Simulation summary

Compound; Space group; Method; Minimum over directions of the r2SCAN phonon-limited resistivity ρ at 300 K [uOhm cm]; Maximum-to-minimum directional resistivity ratio from the r²SCAN functional; Ziman resistivity ρ_e-ph at T = 77 K (r²SCAN) [uOhm cm]; Temperature coefficient of the phonon-limited resistivity at 300 K in r2SCAN [% per K]; Drude mean free time of electrons at 300 K from the r2SCAN functional [fs]; Unscreened plasma frequency ω_p from the r²SCAN functional [eV]
Ti2TaC3; P-3m1; DFT-r2SCAN; 15.01; 1.13; 1.25; 0.483; 10.1; 5.47